Computed values

Zr2Sn2Se5S3, sheet
functional: LDA
remark: doubtful: it includes the strain energy of another functional's geometry
mixing energy relative to isostructural ZrSnS4 and ZrSnSe4 sheets: -4.152 meV atom⁻¹

Zr2Sn2SeS7, ultrathin sheet
functional: RPBE
remark: doubtful: it includes the strain energy of another functional's geometry
mixing energy relative to isostructural ZrSnS4 and ZrSnSe4 sheets: -5.814 meV atom⁻¹